When Ca6Si2SO in C2/m is calculated with MACE-MPA-0 (machine-learned potential) (remark: doubtful: the cell and its end members may not have kept one structure), the ΔH_mix relative to Ca3SiO (Imma) and Ca3SiS (Imma) is 46.77 meV/atom.